[DFT-r2SCAN] CoNiMn2 in P-6m2 (remark: doubtful: the run may have ended in a false, metastable or unconverged electronic or spin state): cell volume per atom = 10.2 Å³/atom
[DFT-r2SCAN] MnGe2 in P4/mmm, spins alternating (001) planes: cell volume per atom = 16.3 Å³/atom
[AM05+SOC] Mn3Ga in Pm-3m: DOS within ~0.2 eV of EF = 1.168 states/eV per atom, largest single-site spin moment (m_max) = 2.902 μB, maximum absolute site-resolved orbital moment m_orb = 0.009 μB [expt.: Mn3Ga (D0_22, I4/mmm): ordered moment 3.29 μB (for Mn, 2b site, total magnitude, tilted 21 deg from c-axis, neutron diffraction)]
[B1WC] SbS2 in C2/m, initialized in the C2 phase (remark: doubtful: it includes the strain energy of another functional's geometry): relative energy E_rel (reference: C2/m structure) = 0.02 meV/atom
[DFT-PBEsol] PuGe3 in Pm-3m (remark: not the ground state): ρ = 10.45 g/cm^3, average nearest-neighbor distance = 2.961 Å, a = 4.187 Å, Ge-site bond length averaged over the 12 nearest neighbours = 2.961 Å [expt.: density 10.07 g/cm³ (AuCu3 type, X-ray), a = 4.223 Å (cubic)]
[SG4] SrLaZn2Si2 in P-3m1, +0.75% biaxial strain in the (0001) plane: DOS within ~0.2 eV of EF = 0.431 states/eV per atom, E_strain = 1.046 meV/atom, direction-averaged in-plane stress σip (positive for tension) = 1.142 GPa
[WC] FePt3Mg2 in P4/mmm: DOS within ~0.2 eV of EF = 0.701 states/eV per atom, spin polarisation in the vicinity of the Fermi level = -55.29 %, largest single-site spin moment (m_max) = 3.169 μB
[DFT-PBEsol] Ni5Ag2Sn in I4/mmm: cell volume per atom = 12.9 Å³/atom
[DFT-HSE06] Na2ScRuO6 in P4/mmm, ordering with P4/mmm symmetry, 67% of pairs unlike: computed VBM–CBM gap = 0.00 eV
[DFT-PBEsol] TiHf2NbO8 in Cm, +2.4% uniaxial strain along [001]: E_strain = 5.068 meV/atom, uniaxial stress (+ tensile, − compressive) = 5.542 GPa
[DFT (LDA)] ordered Mg0.5Zn0.5CN2 in R-3m: harmonic mean of the directional hole effective masses = 1.275 m_e
[DFT-r2SCAN] SnNi5 in P-62m: magnetization M = 0.28 μ_B/atom
[DFT-PBEsol] Pb2ZnS2Se in Cmc21, -1.5% biaxial strain in the (001) plane, other dimensions held: average electron effective mass = 0.35 m_e
[MACE-MPA-0 (machine-learned potential)] CuNi5Zn2 in I4/mmm: cell volume per atom = 11.6 Å³/atom
[DFT-PBEsol] IrNiZn6 in Pmm2 (remark: without LO-TO splitting): highest-frequency Γ mode without LO–TO splitting = 244 cm-1
[PET-OMAD-S (machine-learned potential)] K2InScI6 in R3: cell volume per atom = 42.3 Å³/atom
[HSE06+D3] CdTe in R-3m: computed VBM–CBM gap = 1.24 eV [expt.: CdTe (phase not stated): band gap 1.44 eV (300 K, direct; zincblende and wurtzite not distinguished)]
[DFT-r2SCAN] Ta3CrW2C3 in P3m1: ΔEf = -0.35 eV per atom
[HSE12s] Cu4Ag2PdIn3Sn2 in Pm, under uniaxial strain of +2% in the [001] direction: computed VBM–CBM gap = 0.00 eV
[DFT-PBEsol] CoNi2Cu5 in C2/m: cell volume per atom = 11.0 Å³/atom
[SCAN+rVV10] TaCoCu4 in F-43m: ΔEf = 0.12 eV per atom
[DFT-PBEsol] PbTaNO2 in P4/mmm: cell volume per atom = 13.2 Å³/atom
[rVV10] C6Cl6 in P2_1/c: cell volume per atom = 17.9 Å³/atom
[r2SCAN+D4] GaAl2Sb3 in P3m1, ordering with P3m1 symmetry, 17% of pairs unlike: computed smallest valence-to-conduction band gap at the same k-point = 0.763 eV